Calculated properties

| Formula | Symmetry | Theory | Result |
|---|---|---|---|
| triclinic La4CuZnRh2O12 | P-1 | r2SCAN+U | average Bader volume per La atom 17.4 Å3; average Bader volume per Cu atom 8.5 Å3; average Bader volume per Zn atom 8.3 Å3; average Bader volume per Rh atom 10.7 Å3; average Bader volume per O atom 11.8 Å3 |
| monoclinic La3Au2As4 | C2/m | r2SCAN+rVV10 | average Bader volume per La atom 22.1 Å3; average Bader volume per Au atom 23.8 Å3; average Bader volume per As atom 26.9 Å3 |
| rhombohedral Fr2NiMnF6 | R3m | r2SCAN+U | average Bader volume per Fr atom 34.4 Å3; average Bader volume per Ni atom 8.9 Å3; average Bader volume per Mn atom 10.3 Å3; average Bader volume per F atom 14.1 Å3 |
| La5Ru3In2 | I213 | r²SCAN | average Bader volume per La atom 24.7 Å3; average Bader volume per Ru atom 27.6 Å3; average Bader volume per In atom 26.7 Å3 |
| orthorhombic Sr3Zn2Ga9 | Immm | r²SCAN | average Bader volume per Sr atom 18.5 Å3; average Bader volume per Zn atom 18.8 Å3; average Bader volume per Ga atom 21.8 Å3 |
| TaO(PO4) | Cc | r²SCAN | average Bader volume per Ta atom 9.0 Å3; average Bader volume per P atom 2.7 Å3; average Bader volume per O atom 15.5 Å3 |
| monoclinic RbVF4 | C2/c | r2SCAN+U | average Bader volume per Rb atom 25.5 Å3; average Bader volume per V atom 7.8 Å3; average Bader volume per F atom 14.6 Å3 |
| trigonal LiIrTl2H6 | P-3m1 | r²SCAN | average Bader volume per Li atom 3.5 Å3; average Bader volume per Ir atom 19.0 Å3; average Bader volume per Tl atom 30.7 Å3; average Bader volume per H atom 8.3 Å3 |
| orthorhombic CuRhVS4 | Imma | r²SCAN | average Bader volume per Cu atom 13.3 Å3; average Bader volume per Rh atom 13.9 Å3; average Bader volume per V atom 9.2 Å3; average Bader volume per S atom 20.4 Å3 |
| hexagonal TaPt3 | P63/mmc | r²SCAN | average Bader volume per Ta atom 11.8 Å3; average Bader volume per Pt atom 16.9 Å3 |
| orthorhombic Sc2RhIrGa4 | Amm2 | r²SCAN | average Bader volume per Sc atom 11.3 Å3; average Bader volume per Rh atom 21.4 Å3; average Bader volume per Ir atom 24.2 Å3; average Bader volume per Ga atom 16.2 Å3 |
| orthorhombic Rb2Np2S5 | Cmce | r2SCAN+rVV10 | average Bader volume per Rb atom 27.4 Å3; average Bader volume per Np atom 18.5 Å3; average Bader volume per S atom 27.9 Å3 |
| tetragonal Ba2Zr6PCl17 | I4/m | r2SCAN+rVV10 | average Bader volume per Ba atom 27.3 Å3; average Bader volume per Zr atom 13.4 Å3; average Bader volume per P atom 21.8 Å3; average Bader volume per Cl atom 29.3 Å3 |
| Cs2LiNpCl6 | Fm-3m | r2SCAN+U | average Bader volume per Cs atom 38.6 Å3; average Bader volume per Li atom 3.8 Å3; average Bader volume per Np atom 20.6 Å3; average Bader volume per Cl atom 33.6 Å3 |
| tetragonal YAg8 | I4/mmm | r²SCAN | average Bader volume per Y atom 14.7 Å3; average Bader volume per Ag atom 19.1 Å3 |
| orthorhombic GdWB4 | Pbam | r²SCAN | average Bader volume per Gd atom 14.5 Å3; average Bader volume per W atom 13.8 Å3; average Bader volume per B atom 9.0 Å3 |
| monoclinic V5C2 | C2/c | r²SCAN | average Bader volume per V atom 10.4 Å3; average Bader volume per C atom 10.9 Å3 |
| cubic holmium hydride oxide | F-43m | r²SCAN | average Bader volume per Ho atom 13.4 Å3; average Bader volume per O atom 14.3 Å3; average Bader volume per H atom 8.1 Å3 |
| tetragonal ZrZnAl2 | P4/mmm | r²SCAN | average Bader volume per Zr atom 15.9 Å3; average Bader volume per Zn atom 17.8 Å3; average Bader volume per Al atom 16.6 Å3 |
| orthorhombic Pb2CuUSe5 | Cmc21 | r2SCAN+rVV10 | average Bader volume per Pb atom 25.8 Å3; average Bader volume per Cu atom 14.5 Å3; average Bader volume per U atom 19.5 Å3; average Bader volume per Se atom 30.0 Å3 |
| orthorhombic NH4VO3 | Pbcm | r2SCAN+rVV10 | average Bader volume per N atom 14.7 Å3; average Bader volume per H atom 2.4 Å3; average Bader volume per V atom 7.6 Å3; average Bader volume per O atom 16.3 Å3 |
| cubic cesium hexachlororhenate | Fm-3m | r2SCAN+rVV10 | average Bader volume per Cs atom 35.0 Å3; average Bader volume per Re atom 13.3 Å3; average Bader volume per Cl atom 29.7 Å3 |
| K2SrSn4 | C2/c | r²SCAN | average Bader volume per K atom 23.3 Å3; average Bader volume per Sr atom 22.7 Å3; average Bader volume per Sn atom 42.6 Å3 |
| triclinic CoNi3Ge2 | P-1 | r²SCAN | average Bader volume per Co atom 10.6 Å3; average Bader volume per Ni atom 11.4 Å3; average Bader volume per Ge atom 13.6 Å3 |
| tetragonal InAlTe2 | I4/mcm | r2SCAN+rVV10 | average Bader volume per In atom 27.3 Å3; average Bader volume per Al atom 8.3 Å3; average Bader volume per Te atom 42.8 Å3 |
| tetragonal NbMn2Pt3 | P4/mmm | r²SCAN | average Bader volume per Nb atom 13.0 Å3; average Bader volume per Mn atom 10.5 Å3; average Bader volume per Pt atom 19.1 Å3 |
| monoclinic Ca3PtSi3 | C2/m | r²SCAN | average Bader volume per Ca atom 14.1 Å3; average Bader volume per Pt atom 27.7 Å3; average Bader volume per Si atom 26.8 Å3 |
| ZrPdAl | P63/mmc | r²SCAN | average Bader volume per Zr atom 14.9 Å3; average Bader volume per Pd atom 24.8 Å3; average Bader volume per Al atom 11.8 Å3 |
| tetragonal Ag2AlAsSe4 | I-4 | r2SCAN+rVV10 | average Bader volume per Ag atom 23.6 Å3; average Bader volume per Al atom 6.5 Å3; average Bader volume per As atom 22.6 Å3; average Bader volume per Se atom 32.8 Å3 |
| TmHBrCl | P63mc | r2SCAN+rVV10 | average Bader volume per Tm atom 13.3 Å3; average Bader volume per H atom 6.8 Å3; average Bader volume per Br atom 31.4 Å3; average Bader volume per Cl atom 27.9 Å3 |
| RbTaH2Cl8 | P-1 | r2SCAN+rVV10 | average Bader volume per Rb atom 28.9 Å3; average Bader volume per Ta atom 10.7 Å3; average Bader volume per H atom 3.7 Å3; average Bader volume per Cl atom 31.6 Å3 |
| cubic Fe3Ni2N | P4132 | r²SCAN | average Bader volume per Fe atom 9.8 Å3; average Bader volume per Ni atom 11.7 Å3; average Bader volume per N atom 8.6 Å3 |